When the 96 O atoms in a-InGaZnO4 at a low density of 5.53 g/cm³ (defect-free, quenched sample 5) is calculated with r2SCAN with semicore states (remark: such values missed their lab check; a learned potential made the glass), the mean size of the quadrupole coupling C_Q of ¹⁷O (over all) is 3.77 MHz, the mean size of the quadrupole coupling C_Q of ¹⁷O (over the 50 bonded to 3 metals) is 4.79 MHz and the mean size of the quadrupole coupling C_Q of ¹⁷O (over the 45 bonded to 4 metals) is 2.57 MHz.